Calculated properties

ωB97M-V/SMD//B3LYP-D4 gives the fourth transition state in the aqueous cleavage of the Si-N bond of SiF3-N(SiH3)2 (a cluster model of silicon nitride) by water (helped by HF) (3 further explicit waters, etchant at 1 mol/L, associative path; at this point: H transfer) a Wiberg bond index of the Si–N bond to the leaving group of 0.40, an IAO-derived charge of the silicon center of 1.96 e and an IAO charge on the leaving N of -1.09 e.

optB88-vdW//r2SCAN+rVV10 predicts that H2 adsorbed on a full inhibitor layer of acetic acid (bound by AcOH + OH* → C2H3O2* + H2O; 6.7 per nm²) on a-HfO2 with an OH site density of 6.7 sites/nm² (1.19 nm² surface unit cell) (remark: r2SCAN+rVV10 missed its lab check on layers' densities and losses; one patch of a glass that a learned potential made) has an adsorption energy of the intact molecule, negative when bound of -0.13 eV.

BEEF-vdW on rescaled rev-vdW-DF2 geometries gives Ir(100) with subsurface interstitial N (most stable subsurface site at depths of 2.15 to 4.3 Å, 1.7 N per nm²) (remark: the same calculation in rev-vdW-DF2 missed its lab check on pure metals; the real surface reconstructs, unlike this one) a reaction energy ΔE for NH3(g) → absorbed N + 3/2 H2(g) (ΔE < 0 exothermic) of 3.73 eV and an energy with respect to surface-adsorbed N of 2.85 eV.

HSE06 on r2SCAN geometries predicts that an O atom (bonded to 1 In and 2 Ga; 3.37 Å from the defect) at an O vacancy (charge 0; the missing O was bonded to 1 In and 2 Ga; nearest metals Ga at 1.6 Å, Ga at 1.6 Å, In at 2.1 Å, Zn at 3.2 Å and In at 3.2 Å) in amorphous multicomponent oxide with In, Ga and Zn cations in a mole ratio of 2:1:1 (remark: such values missed their lab check; a learned potential made the glass; the sign means little, as η is near 1) has a ¹⁷O quadrupole coupling constant (C_Q) of 5.25 MHz.

r2SCAN+rVV10 gives substitutional Sn on the S site in a freestanding puckered SnS monolayer (remark: an unsure charge correction; such values missed their lab check) a double acceptor level (-2/-1) above Ev of 1.69 eV, a double acceptor level (-2/-1) below Ec of 0.18 eV and a position of the -1/-2 defect transition level relative to E_vac of -3.27 eV.

dielectric-dependent range-separated hybrid r2SCAN predicts that substitutional P on the Se sublattice next to an adjacent V_Se in the same Se sublayer of unsupported monolayer 2H-WSe2 (remark: such values missed their lab check) has an acceptor level (-1/0) above Ev of 0.94 eV, an acceptor level (-1/0) below Ec of 1.64 eV and a position of the 0/-1 defect transition level relative to E_vac of -4.83 eV.

LAK with a full core hole on r2SCAN geometries gives an O atom (neighbours In at 2.06 Å (which has 6 O), In at 2.08 Å (6 O), In at 2.11 Å (6 O)) in amorphous multicomponent oxide with In, Ga and Zn cations in a mole ratio of 4:1:1 (pristine, quenched model 3, 1 eV broadening, energies calibrated against the measured ZnO peak) (remark: such values missed their lab check; a learned potential made the glass) an O K-edge absorption onset at a cross section of 0.25 Mb of 531.25 eV, a centroid energy of the O K-edge absorption spectrum between 528 and 548 eV of 538.27 eV, a position of the 1st of 2 absorption peaks at the O K edge of 532.9 eV and an O K-edge XAS peak position (peak 2 of 2) of 539.0 eV.

r²SCAN gives N diffusing interstitially in ZnO (path: the lowest for long-range travel, charge +1) (remark: a rival form or path lies close; the supercell may bias an open shell's anisotropy; not checked against measurements) a strain derivative of the migration barrier for biaxial strain in the (001) plane (tensile positive) of 47 meV/%, a minimum strain derivative of the migration barrier over orientations, uniaxial stress along [100] (tensile strain positive) of 0 meV/% and a max. dE_m/dε over orientations (uniaxial stress ∥ [100], tensile ε > 0) of 37 meV/%.

HSE06 + Boltzmann transport with a constant relaxation time predicts that BaPdSi3 [No. 107] (geometry optimized at the r²SCAN level) (remark: the same calculation in r2SCAN missed its lab check on Hall coefficients for a constant mean free path) has an ordinary RH at 295 K (H ∥ a, low-field limit, negative if electron-like) of 2.01 ×10⁻¹⁰ m³/C, an ordinary Hall resistivity per unit field ρH/B at 295 K for weak B along c (negative for electron-like conduction) of 2.92 ×10⁻¹⁰ m³/C and a low-field ordinary Hall constant at 295 K, averaged over field directions (positive if hole-like) of 2.31 ×10⁻¹⁰ m³/C.

ωB97M-V//PBE0-D3(BJ) gives the gas-phase reaction HfI4 + HF → HfFI3 + HI a reaction enthalpy at 298 K of -41.2 kJ mol⁻¹, a Gibbs free energy of reaction at 298 K and 1 bar of -48 kJ mol⁻¹, a Gibbs free energy of reaction at 500 K and 1 bar of -54 kJ mol⁻¹ and a Gibbs free energy of reaction at 700 K and 1 bar of -61 kJ mol⁻¹.

rev-vdW-DF2 gives pseudomorphic Pd/Ta(110) (remark: the same calculation in r2SCAN+rVV10 missed its lab check on wetting) a formation energy per atom of monolayer 1 relative to the unstrained bulk metal (negative = wetting) of -1.10 eV, a ΔEf (ML 2) per atom vs. unstrained bulk metal of 0.28 eV, a ΔEf (ML 3) per atom vs. unstrained bulk metal of 0.16 eV, a difference in surface energy between the 1 ML-covered and clean substrate, film atoms referenced to the bulk metal of -2.29 J m⁻², a monolayer binding energy per adatom, relative to atoms in vacuum, for the first ML (> 0 if bound) of 5.13 eV and an energy per atom for the first ML to go subsurface, under the outermost substrate layer of 0.92 eV.

HSE06 (relaxed in HSE06) predicts that substitutional F at the O site in a-InGaZnO with In:Ga:Zn = 1:1:4 (4-fold O site, pre-defect distances 1.84/1.88 Å to Ga and 2.02/2.25 Å to Zn) (remark: a learned potential made the glass; not checked against measurements; one site in one model; includes a lasting rearrangement of the glass) has a transition level (-1/+1) below Ec of -0.85 eV.